Calculated properties

| crystal | system | functional | remark | result |
|---|---|---|---|---|
| bare β-Si3N4(0001) | N atom (bonded to C and W, and to Si of the surface) of intact adsorbed W(NtBu)2(NMe2)2, coverage 0.67 per nm² | PBEsol ΔSCF on r2SCAN+rVV10 geometries | its lab check passed, but had no case like this; the surface is metastable, as it has a lower form; partly dissociated, with a bond stretched by over 18%; less sure, as electrons probably drifted into a level that the hole pulls down | N 1s binding energy (referenced to the vacuum level of the adsorbate-free surface, calibrated to one measured line) 402.98 eV; N 1s core-level shift with respect to the substrate line 0.17 eV |
| hydroxylated monoclinic HfO2(-111), with 2.3 terminal OH and 2.3 bridging OH per nm² | N atom (in C6H17HfN3; bonded to 2 C and Hf, and to Hf of the surface; N-C 1.48 Å, N-Hf 2.18 Å, N-surface Hf 2.39 Å) of the adsorbed product of the step O-Hf(NMe2)3* + O → O-Hf(NMe2)2(NMeCH2)* + OH (earlier: Hf(NMe2)4 binds at O-H and loses NMe2 as HNMe2), coverage 0.76 per nm² | HSE06 ΔSCF on r2SCAN+rVV10 geometries | its lab check passed, but had no case like this; the product may have lower forms | N 1s binding energy (referenced to the vacuum level of the adsorbate-free surface, calibrated to one measured line) 403.32 eV |
| amorphous InGaZnO4 with 6.9 OH per nm² | N atom (bonded to 3 C, and to Zn of the surface) of intact adsorbed (3-dimethylaminopropyl)dimethylindium, coverage 0.86 per nm² | r2SCAN ΔSCF on r2SCAN+rVV10 geometries | its lab check passed, but had no case like this; one small patch, and a learned potential made the glass; the surface is metastable, as it has a lower form; partly dissociated, with a bond stretched by over 18%; a bond of the surface opens | N 1s binding energy (referenced to the vacuum level of the adsorbate-free surface, calibrated to one measured line) 404.83 eV |
| (111) face of TiN with NH filling all positions of the missing next nitrogen layer | surface N atom (bonded to 3 Ti, and to Al of the adsorbate; 0.1 Å above the adsorbate-free surface's top heavy atom) beside intact adsorbed AlCl3, adsorbed at a surface density of 1.08 × 10¹⁴ per cm² | PBEsol ΔSCF on r2SCAN+rVV10 geometries | its lab check passed, but had no case like this; an idealized termination; a bond of the surface opens | BE(N 1s) relative to the Fermi edge with single-line experimental calibration 396.22 eV; N 1s core-level shift with respect to the substrate line -1.22 eV |